First-principles data

Q: What does MACE-MPA-0+D3(BJ) (machine-learned potential) give for YSc2InN4 [R3m, no. 160]?
A: The polycrystalline shear modulus in the Voigt-Reuss-Hill approximation is 123.4 GPa, the isotropic Young's modulus in the Voigt–Reuss–Hill (VRH) scheme is 302.5 GPa, the elastic stiffness c11 is 372.6 GPa, the elastic stiffness c12 is 109.7 GPa, the elastic stiffness c13 is 92.97 GPa and the elastic stiffness c33 is 324.3 GPa.

Q: What does WC give for LiGaSTe [P3m1]?
A: The electronic density of states near the Fermi level (within about 0.2 eV) is 0.250 states/eV per atom and the avg. Fermi velocity v_F is 4.901 10⁵ m/s.

Q: What does SevenNet-l3i5 (machine-learned potential) give for ScAlCO [R-3m, no. 166]?
A: The E_form is -1.73 eV per atom.

Task: estimate the PBE+U result for AgBiMn2O6 [Cmmm].
Answer: maximum spin magnetic moment on a single atom 3.560 μ_B